{"compound": "Al3Ni2", "space_group": "P-3m1, #164", "system": "diffusion of interstitial hydrogen, near-isotropic diffusion, taken in the slowest direction, tunnelling not included", "method": "r2SCAN + harmonic transition-state theory", "remark": "not checked against measurements", "common logarithm of the diffusion constant in m² s⁻¹ at 100 °C": -14.5, "common logarithm of the diffusion constant in m² s⁻¹ at 400 °C": -10.7, "common logarithm of the diffusion constant in m² s⁻¹ at 800 °C": -8.9, "apparent activation energy of the diffusion coefficient at 400 °C [eV]": 0.62, "log10 of the diffusion pre-exponential factor D0 (m²/s) at 400 °C": -6.0}
{"compound": "molybdenum", "space_group": "Im-3m, #229", "system": "diffusion of interstitial carbon", "method": "r2SCAN+rVV10 + harmonic transition-state theory on rescaled r2SCAN geometries and vibrations", "remark": "the same calculation in r2SCAN missed its lab check on diffusivities", "common logarithm of the diffusion constant in m² s⁻¹ at 100 °C": -24.8, "common logarithm of the diffusion constant in m² s⁻¹ at 400 °C": -16.7, "common logarithm of the diffusion constant in m² s⁻¹ at 800 °C": -12.9, "apparent activation energy of the diffusion coefficient at 400 °C [eV]": 1.35, "log10 of the diffusion pre-exponential factor D0 (m²/s) at 400 °C": -6.6}
{"compound": "iridium", "space_group": "Fm-3m, #225", "system": "diffusion of interstitial helium", "method": "r2SCAN + harmonic transition-state theory", "remark": "not checked against measurements; most of the impurity would be trapped at vacancies, so a measured diffusivity would be lower", "common logarithm of the diffusion constant in m² s⁻¹ at 100 °C": -9.4, "common logarithm of the diffusion constant in m² s⁻¹ at 400 °C": -8.5, "common logarithm of the diffusion constant in m² s⁻¹ at 800 °C": -8.2, "apparent activation energy of the diffusion coefficient at 400 °C [eV]": 0.12, "log10 of the diffusion pre-exponential factor D0 (m²/s) at 400 °C": -7.5}
{"compound": "AlOs", "space_group": "Pm-3m, #221", "system": "diffusion of interstitial nitrogen", "method": "RPBE + harmonic transition-state theory on rescaled r2SCAN geometries and vibrations", "remark": "not checked against measurements", "common logarithm of the diffusion constant in m² s⁻¹ at 100 °C": -26.5, "common logarithm of the diffusion constant in m² s⁻¹ at 400 °C": -17.4, "common logarithm of the diffusion constant in m² s⁻¹ at 800 °C": -13.1, "apparent activation energy of the diffusion coefficient at 400 °C [eV]": 1.53, "log10 of the diffusion pre-exponential factor D0 (m²/s) at 400 °C": -5.9}
{"compound": "TiSi2", "space_group": "Fddd", "system": "O migration by the interstitial mechanism, with a the shortest axis and c the longest, in the slowest direction, along [010]", "method": "RPBE + harmonic transition-state theory on rescaled r2SCAN geometries and vibrations", "remark": "not checked against measurements; reaching this path from the most stable site may cost more", "common logarithm of the diffusion constant in m² s⁻¹ at 100 °C": -12.7, "common logarithm of the diffusion constant in m² s⁻¹ at 400 °C": -10.1, "common logarithm of the diffusion constant in m² s⁻¹ at 800 °C": -8.9, "apparent activation energy of the diffusion coefficient at 400 °C [eV]": 0.43, "log10 of the diffusion pre-exponential factor D0 (m²/s) at 400 °C": -6.8}
{"compound": "Pd2Si", "space_group": "P-62m", "system": "F migration by the interstitial mechanism, in the slowest direction, within the (001) plane", "method": "RPBE + harmonic transition-state theory on rescaled r2SCAN geometries and vibrations", "remark": "not checked against measurements", "common logarithm of the diffusion constant in m² s⁻¹ at 100 °C": -32.7, "common logarithm of the diffusion constant in m² s⁻¹ at 400 °C": -21.2, "common logarithm of the diffusion constant in m² s⁻¹ at 800 °C": -15.8, "apparent activation energy of the diffusion coefficient at 400 °C [eV]": 1.92, "log10 of the diffusion pre-exponential factor D0 (m²/s) at 400 °C": -6.8}
{"compound": "Ti2N", "space_group": "P42/mnm", "system": "F migration by the interstitial mechanism, in the slowest direction, within the (001) plane", "method": "r2SCAN+rVV10 + harmonic transition-state theory on rescaled r2SCAN geometries and vibrations", "remark": "not checked against measurements", "common logarithm of the diffusion constant in m² s⁻¹ at 100 °C": -38.2, "common logarithm of the diffusion constant in m² s⁻¹ at 400 °C": -24.5, "common logarithm of the diffusion constant in m² s⁻¹ at 800 °C": -18.1, "apparent activation energy of the diffusion coefficient at 400 °C [eV]": 2.29, "log10 of the diffusion pre-exponential factor D0 (m²/s) at 400 °C": -7.4}
{"compound": "elemental tantalum", "space_group": "Im-3m, #229", "system": "diffusion of interstitial oxygen", "method": "r2SCAN+rVV10 + harmonic transition-state theory on rescaled r2SCAN geometries and vibrations", "remark": "the same calculation in r2SCAN missed its lab check on diffusivities", "common logarithm of the diffusion constant in m² s⁻¹ at 100 °C": -21.4, "common logarithm of the diffusion constant in m² s⁻¹ at 400 °C": -14.9, "common logarithm of the diffusion constant in m² s⁻¹ at 800 °C": -11.9, "apparent activation energy of the diffusion coefficient at 400 °C [eV]": 1.08, "log10 of the diffusion pre-exponential factor D0 (m²/s) at 400 °C": -6.8}
{"compound": "MoC", "space_group": "P-6m2", "system": "H migration by the interstitial mechanism, no tunneling, in the fastest direction, along [001]", "method": "r2SCAN+rVV10 + harmonic transition-state theory on rescaled r2SCAN geometries and vibrations", "remark": "not checked against measurements; the barrier along one axis is at rougher settings; one hop wasn't confirmed by a DFT saddle, so a barrier may be higher", "common logarithm of the diffusion constant in m² s⁻¹ at 100 °C": -11.5, "common logarithm of the diffusion constant in m² s⁻¹ at 400 °C": -9.0, "common logarithm of the diffusion constant in m² s⁻¹ at 800 °C": -7.7, "apparent activation energy of the diffusion coefficient at 400 °C [eV]": 0.44, "log10 of the diffusion pre-exponential factor D0 (m²/s) at 400 °C": -5.7}
{"compound": "tantalum(III) nitride", "space_group": "P-6m2, #187", "system": "diffusion of interstitial helium, in the direction of most rapid transport, [001]", "method": "RPBE + harmonic transition-state theory on rescaled r2SCAN geometries and vibrations", "remark": "not checked against measurements; most of the impurity would be trapped at vacancies, so a measured diffusivity would be lower", "common logarithm of the diffusion constant in m² s⁻¹ at 100 °C": -20.5, "common logarithm of the diffusion constant in m² s⁻¹ at 400 °C": -14.0, "common logarithm of the diffusion constant in m² s⁻¹ at 800 °C": -11.0, "apparent activation energy of the diffusion coefficient at 400 °C [eV]": 1.08, "log10 of the diffusion pre-exponential factor D0 (m²/s) at 400 °C": -6.0}
{"compound": "titanium trialuminide", "space_group": "I4/mmm, #139", "system": "diffusion of interstitial boron, along [001], the slowest diffusion direction", "method": "PBEsol + harmonic transition-state theory on rescaled r2SCAN geometries and vibrations", "remark": "not checked against measurements", "common logarithm of the diffusion constant in m² s⁻¹ at 100 °C": -30.4, "common logarithm of the diffusion constant in m² s⁻¹ at 400 °C": -19.1, "common logarithm of the diffusion constant in m² s⁻¹ at 800 °C": -13.9, "apparent activation energy of the diffusion coefficient at 400 °C [eV]": 1.87, "log10 of the diffusion pre-exponential factor D0 (m²/s) at 400 °C": -5.1}
{"compound": "CuAl2", "space_group": "I4/mcm", "system": "S migration by the interstitial mechanism, in the slowest direction, within the (001) plane", "method": "PBEsol + harmonic transition-state theory on rescaled r2SCAN geometries and vibrations", "remark": "not checked against measurements; most of the impurity would be trapped at vacancies, so a measured diffusivity would be lower", "common logarithm of the diffusion constant in m² s⁻¹ at 100 °C": -28.5, "common logarithm of the diffusion constant in m² s⁻¹ at 400 °C": -18.4, "common logarithm of the diffusion constant in m² s⁻¹ at 800 °C": -13.7, "apparent activation energy of the diffusion coefficient at 400 °C [eV]": 1.68, "log10 of the diffusion pre-exponential factor D0 (m²/s) at 400 °C": -5.8}
{"compound": "titanium", "space_group": "P63/mmc, #194", "system": "diffusion of interstitial hydrogen, over-barrier hopping only, along the fastest axis, only slightly anisotropic", "method": "r2SCAN + harmonic transition-state theory", "remark": "this method missed its lab check on activation energies", "common logarithm of the diffusion constant in m² s⁻¹ at 100 °C": -14.0, "common logarithm of the diffusion constant in m² s⁻¹ at 400 °C": -10.4, "common logarithm of the diffusion constant in m² s⁻¹ at 800 °C": -8.8, "apparent activation energy of the diffusion coefficient at 400 °C [eV]": 0.58, "log10 of the diffusion pre-exponential factor D0 (m²/s) at 400 °C": -6.1}
{"compound": "osmium", "space_group": "P63/mmc, #194", "system": "diffusion of interstitial oxygen, in the direction of most rapid transport, [001]", "method": "r2SCAN+rVV10 + harmonic transition-state theory on rescaled r2SCAN geometries and vibrations", "remark": "the same calculation in r2SCAN missed its lab check on diffusivities; most of the impurity would be trapped at vacancies, so a measured diffusivity would be lower; reaching this path from the most stable site may cost more", "common logarithm of the diffusion constant in m² s⁻¹ at 100 °C": -27.6, "common logarithm of the diffusion constant in m² s⁻¹ at 400 °C": -18.2, "common logarithm of the diffusion constant in m² s⁻¹ at 800 °C": -13.8, "apparent activation energy of the diffusion coefficient at 400 °C [eV]": 1.57, "log10 of the diffusion pre-exponential factor D0 (m²/s) at 400 °C": -6.5}
{"compound": "ruthenium monosilicide", "space_group": "Pm-3m, #221", "system": "diffusion of interstitial boron", "method": "r2SCAN + harmonic transition-state theory", "remark": "not checked against measurements; most of the impurity would be trapped at vacancies, so a measured diffusivity would be lower", "common logarithm of the diffusion constant in m² s⁻¹ at 100 °C": -27.9, "common logarithm of the diffusion constant in m² s⁻¹ at 400 °C": -18.1, "common logarithm of the diffusion constant in m² s⁻¹ at 800 °C": -13.6, "apparent activation energy of the diffusion coefficient at 400 °C [eV]": 1.62, "log10 of the diffusion pre-exponential factor D0 (m²/s) at 400 °C": -6.0}
{"compound": "one carbon atom introduced into the amorphous Ta36Si14N50 structure", "system": "ensemble average over cells, tunneling effects ignored", "method": "r2SCAN + harmonic transition-state theory", "remark": "not checked against measurements; the glass itself settled at a site, which makes this unsure; mostly host atoms move at a saddle, so the prefactor is poor; for H in metallic glasses such barriers are mostly above the measured ones; a learned potential made the glass; may be off by several orders of magnitude", "log10 diff. coeff. (m²/s) at 25 °C": -55.4, "log10 diff. coeff. (m²/s) at 100 °C": -45.6, "log10 diff. coeff. (m²/s) at 400 °C": -28.2}